First-principles data

Within HSE06 on r²SCAN geometries, an O atom (bonded to 2 In, 1 Ga and 1 Zn; 3.12 Å from the defect) at an O vacancy holding one H (charge -1; as H on metal; the missing O was bonded to 2 Ga and 1 Zn; nearest metals Zn at 1.6 Å, Ga at 1.8 Å, Ga at 1.9 Å, Zn at 3.2 Å and In at 3.3 Å) in amorphous InGaZnO$_{4}$ (remark: such values missed their lab check; a learned potential made the glass; it may ionize in a larger cell; metals trap two of the electrons, and in HSE06 such forms are almost never as stable as charge +1) is found to have a quadrupole coupling C_Q of ¹⁷O of 2.18 MHz.